r2SCAN+U gives NiVF8 (P2/c) an E_form of -2.4 eV per atom.
r²SCAN predicts that CaYAlO4 (I4mm, no. 107) has a mass density of 4.68 g/cc, a ΔE vs. competing phases of 16 meV atom⁻¹ and a cohesive energy per atom of 6.52 eV per atom.
a fit to the RPA's screening (on r2SCAN's bands) predicts that wolframite-type GaTaO4 (P2/c) has a screening wavenumber of 1.48 Å⁻¹.
r2SCAN linear response, mean field gives Be2MoSi2N5 (P3m1) (transition: Curie) a TC^MFA (linear response) of 540 K.
r²SCAN gives cubic CsVF3 an atomic volume of 16 Å^3/atom.
r2SCAN+rVV10 gives GdSeCl (Pmmn, no. 59) a computed bandgap of 2.6 eV.
r2SCAN+rVV10 gives Li2BaGa2 (I4/mmm, no. 139) a computed bandgap of 0.0 eV.
r2SCAN+U gives Li5Fe3Si2O10 (P1, no. 1) an E_form of -2.3 eV per atom.